DFT results

With HSE06, we obtain for Zn₃CuO₄ [#221] (remark: doubtful: it includes the strain energy of another functional's geometry) an enthalpy of formation of -1.13 eV per atom.